{"compound": "gaseous WCl4(NEt2)", "system": "name: tetrachloro(diethylamido)tungsten", "method": "ωB97M-V//ωB97X-D3(BJ)", "remark": "not checked against measurements", "ionization energy (adiabatic) [eV]": 7.83}
{"compound": "gaseous W(vtms)(CO)3", "system": "name: tricarbonyl(vinyltrimethylsilane)tungsten", "method": "ωB97M-V//ωB97X-D3(BJ)", "remark": "not checked against measurements", "ionization energy (adiabatic) [eV]": 6.84}
{"compound": "gaseous IrO2I2", "system": "name: diiododioxoiridium", "method": "r2SCAN-D4//ωB97X-D3(BJ)", "remark": "not checked against measurements; this method's vertical and adiabatic electronic energies are in an impossible order, so at least one is poor", "IP_ad (cation rearranges during geometry optimization) [eV]": 8.93}